Calculated properties

antipolar orthorhombic (Pbca) ZrO2 with Zn on 3.12% of the cation sites and Mo on 3.12% of the cation sites, stress-free, one quasi-random Zr30ZnMoO64 cell by r²SCAN+rVV10 -> effective coordination number of O 3.4, average bond length l_av of O 2.134 Å
antipolar orthorhombic (Pbca) HfO2 with Al on 6.25% of the cation sites and V on 6.25% of the cation sites, stress-free, one quasi-random Hf28Al2V2O64 cell by r²SCAN+rVV10 -> effective coordination number of O 3.3, average bond length l_av of O 2.092 Å
polar o-Hf₀.₅Zr₀.₅O₂ with 12.5% of the cations replaced by Gd and 3.12% of the O sites left vacant as compensation, clamped to the polar phase's (001) plane at +2% biaxial strain, in its own lowest orientation, one quasi-random Hf14Zr14Gd4O62 cell by r²SCAN+rVV10 -> effective coordination number of O 3.3, average bond length l_av of O 2.152 Å
Ba-doped antipolar orthorhombic Pbca Hf₀.₅Zr₀.₅O₂ with 3.12% Ba on the cation sites and 1.56% charge-compensating O vacancies on the O sites, clamped to the polar phase's (001) plane at -2% biaxial strain, in its own lowest orientation, one quasi-random Zr16Hf15BaO63 cell by r²SCAN+rVV10 -> effective coordination number of O 3.3, average bond length l_av of O 2.136 Å